[HSE12s] V₂Pd (P4/nmm, tetragonal), at 2 GPa: density of electronic states g(E) within roughly 0.2 eV on either side of the Fermi level = 0.655 states/eV per atom
[DFT (PBEsol)] HfCuPtPd (Pmmm, orthorhombic): density of electronic states g(E) within roughly 0.2 eV on either side of the Fermi level = 0.793 states/eV per atom, Fermi velocity averaged over the Fermi surface = 3.020 10⁵ m/s, G_Hill = 44.36 GPa, aggregate Young's modulus Y (VRH) = 123.8 GPa, directionally averaged bare plasma frequency = 4.178 eV, direction-averaged resistivity scaling figure of merit (ρ_0λ) = 11.46 10⁻¹⁶ Ω m²
[DFT-LDA] YAu₃B₂ (P6/mmm, hexagonal), on the lattice of YIr3B2: density of electronic states g(E) within roughly 0.2 eV on either side of the Fermi level = 0.472 states/eV per atom
[WC] Sc₂Rh₄ZnGa (P4/mmm, tetragonal): density of electronic states g(E) within roughly 0.2 eV on either side of the Fermi level = 0.328 states/eV per atom
[MN12-SX] BaFe₂C₂ (I4/mmm, tetragonal), +3% biaxial strain in the (001) plane, other dimensions held: density of electronic states g(E) within roughly 0.2 eV on either side of the Fermi level = 0.185 states/eV per atom
[DFT (PBEsol)] InMnVBr6 (P312): density of electronic states g(E) within roughly 0.2 eV on either side of the Fermi level = 0.631 states/eV per atom, near-E_F spin polarization = 99.97 %, largest atomic spin magnetic moment = 4.358 μB
[DFT (r2SCAN)] NbV₃CN₃ (P3m1, trigonal) (remark: doubtful: the average over energy may be far from the value at the Fermi level itself, and can even change the other way): density of electronic states g(E) within roughly 0.2 eV on either side of the Fermi level = 0.416 states/eV per atom
[DFT (PBEsol)] HfTi₂Al₄ (I4/mmm, tetragonal): density of electronic states g(E) within roughly 0.2 eV on either side of the Fermi level = 0.729 states/eV per atom, G_Hill = 75.21 GPa, aggregate Young's modulus Y (VRH) = 186.3 GPa, C11 = 199.3 GPa, C12 = 112.6 GPa, C13 = 62.28 GPa
[DFT (r2SCAN)] Ti3Pd5 (P4/mmm), +3% biaxial strain in the (001) plane: density of electronic states g(E) within roughly 0.2 eV on either side of the Fermi level = 0.591 states/eV per atom, total energy per atom referenced to zero strain = 22.12 meV atom⁻¹, average in-plane stress (tensile positive) = 7.580 GPa
[WC] SrPtGe₃ (I4mm, tetragonal), +3.6% uniaxial strain along [001], other dimensions held: density of electronic states g(E) within roughly 0.2 eV on either side of the Fermi level = 0.335 states/eV per atom, total energy per atom referenced to zero strain = 10.35 meV atom⁻¹, uniaxial tensile stress (negative in compression) = 4.480 GPa
[revTPSS] Sn₂C₃ (I4̄m2, tetragonal): density of electronic states g(E) within roughly 0.2 eV on either side of the Fermi level = 0.070 states/eV per atom
[DFT-LDA] AsCu₃ (Pm3̄m, cubic), at 3 GPa: density of electronic states g(E) within roughly 0.2 eV on either side of the Fermi level = 0.266 states/eV per atom
[DFT (PBEsol)] InGa3P2Bi2 (P-4m2): density of electronic states g(E) within roughly 0.2 eV on either side of the Fermi level = 0.167 states/eV per atom
[DFT (r2SCAN)] LaMn₂AlGaC (P4mm, tetragonal): density of electronic states g(E) within roughly 0.2 eV on either side of the Fermi level = 0.380 states/eV per atom, near-E_F spin polarization = 36.97 %, largest atomic spin magnetic moment = 2.935 μB
[PBEsol+SOC] Pd₂CuAs (Fm3̄m, cubic): density of electronic states g(E) within roughly 0.2 eV on either side of the Fermi level = 0.431 states/eV per atom, Fermi velocity averaged over the Fermi surface = 6.178 10⁵ m/s
[DFT (PBEsol)] BaYB2O6 (R-3): density of electronic states g(E) within roughly 0.2 eV on either side of the Fermi level = 0.851 states/eV per atom, G_Hill = 26.84 GPa, aggregate Young's modulus Y (VRH) = 72.26 GPa, C11 = 150.6 GPa, C12 = 65.94 GPa, C13 = 61.20 GPa
[DFT (r2SCAN)] TiNb4 (R-3m): density of electronic states g(E) within roughly 0.2 eV on either side of the Fermi level = 1.405 states/eV per atom
[hybrid DFT (HSE06)] D03 Fe₃Ga (Fm3̄m, cubic): density of electronic states g(E) within roughly 0.2 eV on either side of the Fermi level = 0.656 states/eV per atom, near-E_F spin polarization = 28.45 %, largest atomic spin magnetic moment = 3.273 μB; vs experiment: ordered moment = 1.5 μB (for Fe, 298 K, site A)
[DFT-LDA] CaAuB (P-6m2), on the lattice of CaIrB: density of electronic states g(E) within roughly 0.2 eV on either side of the Fermi level = 0.586 states/eV per atom
[hybrid DFT (HSE06)] InSn (P4/mmm): density of electronic states g(E) within roughly 0.2 eV on either side of the Fermi level = 0.439 states/eV per atom, Fermi velocity averaged over the Fermi surface = 12.17 10⁵ m/s
[PBEsol+SOC] SrHfPdAs2 (I-4m2): density of electronic states g(E) within roughly 0.2 eV on either side of the Fermi level = 0.103 states/eV per atom
[DFT (PBEsol)] Y₂RuNiZn (Imm2, orthorhombic), -2% biaxial strain in the (001) plane: density of electronic states g(E) within roughly 0.2 eV on either side of the Fermi level = 0.617 states/eV per atom, total energy per atom referenced to zero strain = 7.593 meV atom⁻¹, average in-plane stress (tensile positive) = -3.470 GPa
[rSCAN] LaAgSb (P6₃/mmc, hexagonal): density of electronic states g(E) within roughly 0.2 eV on either side of the Fermi level = 0.783 states/eV per atom
[DFT-LDA] ζ′-Au₅Sn, +1.5% uniaxial strain along [0001]: density of electronic states g(E) within roughly 0.2 eV on either side of the Fermi level = 0.257 states/eV per atom